First-principles data

DFT-r2SCAN predicts that NiPtTi2Si2 (R3m, rhombohedral) (ε = +2.4% along [11-20], all other strain components zero) has an average distance from each atom to its closest neighbor of 2.432 angstrom, a min. Pt–1NN distance of 2.512 angstrom and a d_max from Pt to its first coordination shell of 2.558 angstrom.

MACE-MPA-0 (machine-learned potential) predicts that CoFe3 (Immm, orthorhombic) (+4.5% isotropic strain within the (010) plane) has an energy difference ΔE with respect to the unstrained lattice of 52.18 meV per atom and a mean biaxial stress (tension positive) of 14.14 GPa.

DFT-HSE06 predicts that PdBa2O2F2 (I4/mmm, tetragonal) (remark: doubtful) has a calculated direct band gap of 1.733 eV.

DFT-HSE06 gives TiGe3 (Cmcm, orthorhombic) (fixed ScGe3 cell) a calculated band gap of 0.00 eV.

PET-OMat-S (machine-learned potential) gives KLaO2 (P63/mmc) (at 10 GPa) an elastic stiffness constant C44 of 33.44 GPa, a Voigt-Reuss-Hill Poisson ratio ν_VRH of 0.312, a polycrystalline longitudinal elastic wave velocity v_l of 5.571 km s⁻¹, a polycrystalline shear wave velocity of 2.913 km s⁻¹ and a Debye temperature from elastic constants of 378.6 K.

DFT-PBEsol gives FeCaSrBaO6 (P4_2/mmc, tetragonal) a unit cell dimension a of 5.716 angstrom, a unit-cell edge length c of 8.084 angstrom, a crystal density of 5.241 g/cm³ and an average distance from each atom to its closest neighbor of 2.071 angstrom.

rev-vdW-DF2 gives Sn3Ti2S5Se5 (Cm, monoclinic) (+1.5% isotropic strain within the (001) plane) an average volume per atom of 23.6 Å³/atom.

DFT (LDA) gives Al2CaAs2 (R-3m, rhombohedral) (remark: doubtful: it includes the strain energy of another functional's geometry) an E_form of -0.69 eV/atom.